With DD-r²SCAN, we obtain for a Cr-for-La substitution in hexagonal lanthanum oxide [P$\bar{3}$m1, No. 164] (spin-polarized, total moment 3 μB at charge state 0 and 4 μB at charge state -1) (remark: one vibration describes it poorly; the host also self-traps holes; such values missed their lab check) a spectral width of the emission at T = 0 K (h⁺ capture, initial q = -1) of 0.35 eV.
With ωB97M-V/C-PCM//B3LYP-D4, we obtain for the aqueous oxidation of the Ge-Ge bond of GeH2(GeH3)-GeH3 (a cluster model of germanium) by HO2⁻ (2 further explicit waters, etchant at 1 mol/L, one-step oxidation) (remark: this method missed its lab check; the change with temperature is unreliable; ωB97M-V's barriers for Ge and SiGe are far above those from measured etch rates) a per-bond log10 TST rate (rate in s⁻¹) for 1 M etchant at T = 80 °C of -4.9.
Calculations on the bimolecular gas-phase exchange CoCl$_2$ + Si$_2$H$_6$ → CoHCl + SiH$_3$SiH$_2$Cl with transition-state theory with Eckart tunneling on ωB97M-V//ωB97X-D3(BJ) (remark: not checked against measurements) yield a log₁₀ of the second-order rate constant (cm³ molecule⁻¹ s⁻¹) in the infinite-pressure limit at 100 °C of -22.0, a log₁₀ of the second-order rate constant (cm³ molecule⁻¹ s⁻¹) in the infinite-pressure limit at 200 °C of -20.2, a log₁₀ of the second-order rate constant (cm³ molecule⁻¹ s⁻¹) in the infinite-pressure limit at 300 °C of -19.0 and a log₁₀ of the second-order rate constant (cm³ molecule⁻¹ s⁻¹) in the infinite-pressure limit at 400 °C of -18.1.
With rev-vdW-DF2, we obtain for the band of the N-H stretch of NH bonded to Hf and Si (one mode per cell) at the reacting site after the step N-H* + N-HfCl3* → (N)2HfCl2* + HCl (earlier: HfCl4 binds at N-H and loses Cl as HCl) on β-phase Si$_3$N$_4$ (0001) surface with areal densities of 6.0 NH$_2$/nm² and 6.0 NH/nm² (1.5 nm² surface cell) (remark: the product may have lower forms) a d$_{avg}$ of the bonds involved in the stretching mode of 1.030 Å.
Calculations on La,P co-doped antipolar orthorhombic Pbca HfO$_2$ with 6.25% La and 6.25% P on the cation sites (0 GPa, Hf$_{28}$La$_2$P$_2$O$_{64}$ quasirandom supercell, single configuration) with r2SCAN meta-GGA (remark: not checked against measurements) yield a shortest cell edge in the pseudocubic setting of 5.105 Å, an intermediate pseudo-cubic cell parameter of 5.122 Å and a maximum pseudocubic lattice parameter of 5.258 Å.
With HSE06 hybrid DFT, we obtain for Ga on Zr's site next to Ge on Zr's site in monoclinic ZrO2 [P21/c] (charge 0, spin 1/2, about C1 symmetry, nucleus: Zr with 7 O at 2.04 to 2.37 Å, 4.83 Å from the atom with the most spin) (remark: a lower, rearranged state exists; the isotropic part lacks core polarization) a ⁹¹Zr anisotropic hyperfine coupling constant b (A∥ = a + 2b) of -0.20 MHz.
With r²SCAN+rVV10, we obtain for polar Pca2₁ HfO$_2$ with cation-site fractions of 6.25% Si and 6.25% Ti (zero stress, single Hf$_{28}$Si$_2$Ti$_2$O$_{64}$ SQS, homogeneous polarization switching via the tetragonal phase) (remark: this method missed its lab check; the polar phase is strongly distorted; the tetragonal structure is distorted; real films switch at far lower fields) a forward intrinsic coercive field (maximum-slope estimate from the switching path) of 13.3 MV/cm and an intrinsic coercive field from max. dE/dP along the path, backward switching of 12.3 MV/cm.
With GGA-PBEsol, we obtain for interfacial Ru at coincident Mo(110)/Ti(0001) (areal solute density 1/1.05 nm⁻², commensurate 15:14 surface cells, θ = 0.4°, ε(Ti) = 1.4%, -0.6%) (remark: not checked against measurements; an idealized interface, with no sites tried inside the Ti; the partner has distorted; may depend strongly on the coverage) a segregation energy at the most stable site, relative to a substitutional site in bulk Mo (negative = favorable segregation) of -2.60 eV.